DFT results

mBJ gives Mg2SnSiN4 (I-4, #82) ((100) in-plane biaxial strain of +3%) (remark: doubtful) a hole effective mass (harmonic mean over directions) of 1.317 m₀.

SCAN predicts that ScIn4GaN6 (P3m1) has a hole effective mass (harmonic mean over directions) of 0.359 m₀.